First-principles data

* orthorhombic RhRu11 (space group Amm2), -2.4% biaxial strain in the (010) plane: r2SCAN+D3(BJ) density of states within about 0.4 eV of the Fermi level 0.758 states/eV per atom, energy relative to the unstrained cell 36.48 meV/atom, mean in-plane stress, positive in tension -18.78 GPa
* monoclinic VHfS4 (space group C2/m), no spin: SCAN (remark: doubtful) density of states within about 0.4 eV of the Fermi level 0.543 states/eV per atom
* monoclinic Al3In2CuO8 (space group Cm), +1.6% biaxial strain in the (001) plane: LDA density of states within about 0.4 eV of the Fermi level 0.112 states/eV per atom, largest spin moment on one atom 0.071 μB
* AlB5N4Sb2 (space group P3m1): r2SCAN density of states within about 0.4 eV of the Fermi level 0.353 states/eV per atom
* orthorhombic MoHfSi (space group Pnma), +4.5% biaxial strain in the (001) plane: PBEsol (remark: doubtful: the average over energy may be far from the value at the Fermi level itself, and can even change the other way) density of states within about 0.4 eV of the Fermi level 0.460 states/eV per atom
* RuGe2 (space group Cmce): BLYP density of states within about 0.4 eV of the Fermi level 0.695 states/eV per atom
* rhombohedral Al5Co (space group R-3c), on the lattice of MoAl5: r2SCAN density of states within about 0.4 eV of the Fermi level 0.621 states/eV per atom
* hexagonal ordered Ta0.5Nb0.5N (space group P-6): rev-vdW-DF2 (remark: doubtful) density of states within about 0.4 eV of the Fermi level 0.133 states/eV per atom
* orthorhombic palladium disulfide: PBE density of states within about 0.4 eV of the Fermi level 0.169 states/eV per atom
* HfZrTi2Si2Ge2 (space group Pm), -1% biaxial strain in the (100) plane: PBE density of states within about 0.4 eV of the Fermi level 0.389 states/eV per atom, energy relative to the unstrained cell 2.677 meV/atom, mean in-plane stress, positive in tension -2.479 GPa
* Ta3CrN4 (space group C2/m), at 10 GPa: PBEsol density of states within about 0.4 eV of the Fermi level 0.362 states/eV per atom
* trigonal TaSiC2 (space group P3m1): PBEsol density of states within about 0.4 eV of the Fermi level 0.317 states/eV per atom
* Hg2Sb2Te5 (space group P-3m1), P-3m1 order with 43% unlike pairs: PBE+D3(BJ) density of states within about 0.4 eV of the Fermi level 0.418 states/eV per atom
* hexagonal Sn3CuAu2 (space group P63/mmc), -0.75% biaxial strain in the (0001) plane: PBE density of states within about 0.4 eV of the Fermi level 0.336 states/eV per atom
* trigonal Al2Cr3Ti3C4 (space group P3m1): PBE density of states within about 0.4 eV of the Fermi level 0.619 states/eV per atom, spin polarisation near the Fermi level 29.61 %, largest spin moment on one atom 1.454 μB
* VNbO4 (space group P-421m): r2SCAN+rVV10 density of states within about 0.4 eV of the Fermi level 0.204 states/eV per atom, spin polarisation near the Fermi level 96.00 %, largest spin moment on one atom 1.711 μB
* W3Mo5N8 (space group P-6m2), at 5 GPa: r2SCAN density of states within about 0.4 eV of the Fermi level 0.356 states/eV per atom
* trigonal AlCo3 (space group P-3m1), -3% uniaxial strain along [11-20]: rev-vdW-DF2 density of states within about 0.4 eV of the Fermi level 1.036 states/eV per atom, largest spin moment on one atom 1.629 μB
* trigonal NbTa2C3 (space group P3): PBE density of states within about 0.4 eV of the Fermi level 0.515 states/eV per atom
* rhombohedral Ni4CoSi10 (space group R-3m), -2.25% uniaxial strain along [0001]: WC density of states within about 0.4 eV of the Fermi level 0.222 states/eV per atom
* trigonal TaSn2WS8 (space group P3m1): LDA density of states within about 0.4 eV of the Fermi level 0.253 states/eV per atom
* orthorhombic CuMg2 (space group Fddd): PBEsol density of states within about 0.4 eV of the Fermi level 0.335 states/eV per atom
* rhombohedral NiCo3Si8 (space group R-3m), at 10 GPa: PBE density of states within about 0.4 eV of the Fermi level 0.254 states/eV per atom
* Ge2SbInTe5 (space group P3m1), P3m1 order with 40% unlike pairs: r2SCAN density of states within about 0.4 eV of the Fermi level 0.229 states/eV per atom